Calculated properties

Crystal	Case	Method	Remark	net number of Rh atoms deposited per unit area per cycle at 200 °C [atoms/nm²]	net number of Rh atoms deposited per unit area per cycle at 300 °C [atoms/nm²]
rhodium deposition on Rh(211) via successive Rh(EtCp)(chd) and H2O thermal ALD half-cycles	doses: 10 Pa for 2 s then 100 Pa for 10 s, with 5 s purges, chd: 1,3-cyclohexadiene	a mean-field microkinetic model on RPBE//rev-vdW-DF2 (worse than guessing on published processes)	this model missed its lab check; every site acts as a step edge in the model; the precursor already loosens a ligand as it lands; the model has no sink for the precursor's carbon, so any that stays limits growth; unlimited, CVD-like growth from an endless supply of gas, with solid C favoured	1.2	2.2